First-principles data

According to r2SCAN, CuZn2(PO4)2 (P-1) (300 K) has a cubic forces at classical thermal displacements percent of harmonic of 14, a four phonon percent of heat carrying phonons scattering of 7 and a tunnelling percent of conductivity of 4. At the r2SCAN level, La3CuO6 (P2/m) (300 K) shows a cubic forces at classical thermal displacements percent of harmonic of 15, a four phonon percent of heat carrying phonons scattering of 6 and a tunnelling percent of conductivity of 5. At the r2SCAN level, schafarzikite-type MgSb2O4 (300 K) shows a cubic forces at classical thermal displacements percent of harmonic of 16, a four phonon percent of heat carrying phonons scattering of 14 and a tunnelling percent of conductivity of 6. At the r2SCAN level, Sr3TiGe2O9 (P-3m1) (at 300 K) shows a cubic forces at classical thermal displacements percent of harmonic of 14, a four phonon percent of heat carrying phonons scattering of 10 and a tunnelling percent of conductivity of 12. According to r2SCAN+rVV10, Ag3NbTe2Se2 (Cmm2) (600 K) has a cubic forces at classical thermal displacements percent of harmonic of 30, a four phonon percent of heat carrying phonons scattering of 41 and a tunnelling percent of conductivity of 10. According to r2SCAN, EuIr2P2 (P3221) (600 K) has a cubic forces at classical thermal displacements percent of harmonic of 23, a four phonon percent of heat carrying phonons scattering of 8 and a tunnelling percent of conductivity of 5. According to r2SCAN+rVV10, Cu(AsF6)2 (P-1) (at 300 K) has a cubic forces at classical thermal displacements percent of harmonic of 15, a four phonon percent of heat carrying phonons scattering of 20 and a tunnelling percent of conductivity of 17. According to r2SCAN, M-TbTaO4 (300 K) has a cubic forces at classical thermal displacements percent of harmonic of 14, a four phonon percent of heat carrying phonons scattering of 5 and a tunnelling percent of conductivity of 7. At the r2SCAN level, NiAs-type IrSn (600 K) shows a cubic forces at classical thermal displacements percent of harmonic of 29, a four phonon percent of heat carrying phonons scattering of 12 and a tunnelling percent of conductivity of 4. At the r2SCAN+U level, γ-CoV2O6 (300 K) shows a cubic forces at classical thermal displacements percent of harmonic of 15, a four phonon percent of heat carrying phonons scattering of 7 and a tunnelling percent of conductivity of 12. At the r2SCAN+U level, jacobsite (MnFe2O4) (600 K) shows a cubic forces at classical thermal displacements percent of harmonic of 24, a four phonon percent of heat carrying phonons scattering of 9 and a tunnelling percent of conductivity of 8. According to r2SCAN+U, BiMnSbO6 (P-31c) (300 K) has a cubic forces at classical thermal displacements percent of harmonic of 13, a four phonon percent of heat carrying phonons scattering of 8 and a tunnelling percent of conductivity of 6. At the r2SCAN+rVV10 level, ThTe3 (P21/m) (300 K) shows a cubic forces at classical thermal displacements percent of harmonic of 20, a four phonon percent of heat carrying phonons scattering of 17 and a tunnelling percent of conductivity of 2. At the r2SCAN level, Ca3SiO5 (P63mc) (600 K) shows a cubic forces at classical thermal displacements percent of harmonic of 21, a four phonon percent of heat carrying phonons scattering of 21 and a tunnelling percent of conductivity of 31. According to r2SCAN, RuAsTe (P21/c) (300 K) has a cubic forces at classical thermal displacements percent of harmonic of 12, a four phonon percent of heat carrying phonons scattering of 4 and a tunnelling percent of conductivity of 1. At the r2SCAN level, Cd2P3Cl (C2/c) (600 K) shows a cubic forces at classical thermal displacements percent of harmonic of 24, a four phonon percent of heat carrying phonons scattering of 30 and a tunnelling percent of conductivity of 17. At the r2SCAN+rVV10 level, As2P (C2/m) (300 K) shows a cubic forces at classical thermal displacements percent of harmonic of 14, a four phonon percent of heat carrying phonons scattering of 10 and a tunnelling percent of conductivity of 0.00. At the r2SCAN+rVV10 level, CaBi2Te4 (R-3m) (at 300 K) shows a cubic forces at classical thermal displacements percent of harmonic of 22, a four phonon percent of heat carrying phonons scattering of 9 and a tunnelling percent of conductivity of 5. According to r2SCAN, YAlIrO6 (P-31c) (300 K) has a cubic forces at classical thermal displacements percent of harmonic of 13, a four phonon percent of heat carrying phonons scattering of 3 and a tunnelling percent of conductivity of 3. According to r2SCAN, Sr3AlHO4 (I4/mcm) (300 K) has a cubic forces at classical thermal displacements percent of harmonic of 15, a four phonon percent of heat carrying phonons scattering of 24 and a tunnelling percent of conductivity of 19. According to r2SCAN, Ac2(CN2)S2 (C2/m) (300 K) has a cubic forces at classical thermal displacements percent of harmonic of 16, a four phonon percent of heat carrying phonons scattering of 6 and a tunnelling percent of conductivity of 2. According to r2SCAN+rVV10, Sr2ZnAs2 (Ibam) (600 K) has a cubic forces at classical thermal displacements percent of harmonic of 28, a four phonon percent of heat carrying phonons scattering of 11 and a tunnelling percent of conductivity of 18. At the r2SCAN level, ZnCr5Se8 (F-43m) (600 K) shows a cubic forces at classical thermal displacements percent of harmonic of 27, a four phonon percent of heat carrying phonons scattering of 10 and a tunnelling percent of conductivity of 10. According to r2SCAN+rVV10, CsAgNpS3 (Cmcm) (300 K) has a cubic forces at classical thermal displacements percent of harmonic of 21, a four phonon percent of heat carrying phonons scattering of 13 and a tunnelling percent of conductivity of 3. At the r2SCAN+rVV10 level, VTe (P4/nmm) (at 600 K) shows a cubic forces at classical thermal displacements percent of harmonic of 23, a four phonon percent of heat carrying phonons scattering of 15 and a tunnelling percent of conductivity of 1. At the r2SCAN+U level, Ba4YMn3O12 (R-3m) (300 K) shows a cubic forces at classical thermal displacements percent of harmonic of 17, a four phonon percent of heat carrying phonons scattering of 16 and a tunnelling percent of conductivity of 16. According to r2SCAN+rVV10, BaAs (P-62m) (at 300 K) has a cubic forces at classical thermal displacements percent of harmonic of 23, a four phonon percent of heat carrying phonons scattering of 7 and a tunnelling percent of conductivity of 6. At the r2SCAN level, GaSiO3 (P-31m) (600 K) shows a cubic forces at classical thermal displacements percent of harmonic of 15, a four phonon percent of heat carrying phonons scattering of 5 and a tunnelling percent of conductivity of 4. According to r2SCAN+rVV10, Cu2MgSiTe4 (I-42m) (600 K) has a cubic forces at classical thermal displacements percent of harmonic of 30, a four phonon percent of heat carrying phonons scattering of 28 and a tunnelling percent of conductivity of 4. At the r2SCAN+rVV10 level, ottemannite Sn2S3 (Pnma) (at 300 K) shows a cubic forces at classical thermal displacements percent of harmonic of 17, a four phonon percent of heat carrying phonons scattering of 10 and a tunnelling percent of conductivity of 7. According to r2SCAN, α-Gd2S3 (600 K) has a cubic forces at classical thermal displacements percent of harmonic of 22, a four phonon percent of heat carrying phonons scattering of 11 and a tunnelling percent of conductivity of 20. According to r2SCAN, YMoN3 (P21/m) (300 K) has a cubic forces at classical thermal displacements percent of harmonic of 13, a four phonon percent of heat carrying phonons scattering of 3 and a tunnelling percent of conductivity of 1.